| compound | system | functional | remark | result |
|---|---|---|---|---|
| dried a-SiO₂ with strained, exposed Si sites and 1.4 free OH/nm² | reaction PH3 → PH2* + H* (with the H going to the surface's O, opening one of the surface's Si-O bonds), 1.45 nm² cell, gas at 10 Pa | transition-state theory on rev-vdW-DF2//r2SCAN+rVV10 | this method missed its lab check on sticking probabilities; one patch of a glass that a learned potential made; the product can fall back, so it assumes a further step that takes 1 s; the slab has a lower form | log10 of the net rate per site in s⁻¹ at 150 °C, for this reaction in the absence of competing ones -3.5; log10 of the net rate per site in s⁻¹ at 250 °C, for this reaction in the absence of competing ones -2.7; log10 of the net rate per site in s⁻¹ at 350 °C, for this reaction in the absence of competing ones -3.4; log10 of the net rate per site in s⁻¹ at 450 °C, for this reaction in the absence of competing ones -4.4 |
| amorphous InGaZnO4 (cooled at 3 K/ps) | In atom (neighbours O at 2.05, 2.13, 2.14, 2.17 and 2.41 Å; nearest metal Ga at 3.05 Å; 3.35 Å from the defect) at interstitial H (charge 0; as H on metal; nearest metals Zn at 1.8 Å, Ga at 2.7 Å, Zn at 2.8 Å, Ga at 3.1 Å and Ga at 3.2 Å) | r²SCAN | a learned potential made the glass; this method's Ga and In couplings were 30 to 70% too small in two measured radicals; the isotropic part lacks core polarization; this form is never the stable one in HSE06 | isotropic ¹¹⁵In HFCC -17.6 MHz; principal ¹¹⁵In hyperfine coupling constant of least magnitude -17.0 MHz; intermediate-magnitude principal value of the ¹¹⁵In hyperfine tensor -17.6 MHz; ¹¹⁵In A-tensor principal value (largest by absolute value) -18.1 MHz |
| NH₃(ads) → NH₂(ads) + H(ads) on acetylacetonate-covered Ru(0001) (1.9 ligands/nm²) | 1.59 nm² cell, acac: acetylacetonate | RPBE//rev-vdW-DF2 | the barrier may be too high, as the path starts above the reactants' lowest state | E_a from the adsorbed reactant 1.80 eV; reverse barrier height, E_b,rev, from products at infinite separation on the surface 1.26 eV |
| SiMeCl3 adsorbed on Si(100)-(2×1), with one H on each dimer atom | coverage 0.85 per nm², intact | RPBE-D3//r2SCAN+rVV10 | not checked against measurements | E_slab+ads − E_slab − E_ads,free -0.30 eV |
| amorphous HfO₂ with 6.7×10¹⁴ F atoms/cm² | ligand transfer F* + Al(C2H5)3 → C2H5* + AlF(C2H5)2, which hands C2H5 to a top Hf atom (originally bonded to 5 F and 1 O), 1.19 nm² cell | rev-vdW-DF2//r2SCAN+rVV10 | r2SCAN+rVV10 missed its lab check on barriers; a higher saddle may lie on the way; a lower path may exist; one patch of a glass that a learned potential made; the barrier may be largely the molecule's release from another site; the surface is metastable, as it has a lower form | activation energy from the adsorbed state 0.89 eV; transition-state energy relative to the separated reactants -0.35 eV; E_TS − E_products(ads) 1.08 eV; overall activation barrier including product desorption (maximum energy increase from any state to a subsequent one) 1.57 eV |